Computed values

PBE0-D3(BJ) gives the gas-phase reaction Ti(OMe)4(SMe2) → Ti(OMe)4 + Me2S a d(Ti-S) to the leaving ligand in the reactant of 2.823 angstrom, a total Wiberg-Mayer bond order to the leaving ligand of 0.21, a relaxed force constant of the dissociating bond of 23 N/m, a Bader fragment charge of the leaving ligand before dissociation of 0.07 e and a ΔE_elec for dissociation into unrelaxed fragments of 62 kJ/mol.